Meep, on r2SCAN predicts that Sc3Pd4 in #148 (gap: HSE06, wavelength: 275, period: 100, width: 30, height: 150) has a WGP extinction ratio at 275 nm of 35.0 dB and a wire grid polarizer transmission (275 nm) of 51 %.